DFT results

According to r2SCAN+rVV10, β-Si3N4(0001) with 6.0 OH and 6.0 NH per nm², after adsorbing 5.3 HCl per nm² (1.50 nm² cell) (remark: a rebuilt layer, which a real surface needn't reach; from a provisional projection; the starting surface has a lower form) has an average Si-N back-bond ICOHP before surface modification (bonds that stay intact, surface Si that receives 1 added Cl) of -8.11 eV and a mean ICOHP of the intact Si–N back bonds after modification, for surface Si bonded to 1 added Cl of -8.16 eV.